DFT results

At the r²SCAN+rVV10 level, a neutral In vacancy (site 1 of 2) in Cu2In2SiS6 [Cc] (44-atom cell) (remark: doubtful: the moment doesn't fit the electron count, so bands are partly filled on this k-mesh) shows a net magnetic moment of the simulation cell (spin only) of 0.641 μB and a largest local spin magnetic moment μ_spin of 0.215 μB.

According to SCAN0, Pd substituting for Ir in Cs2KIrBr6 [Fm-3m] (1 in 4) has a net magnetic moment of the simulation cell (spin only) of 1 μB and a largest local spin magnetic moment μ_spin of 0.582 μB.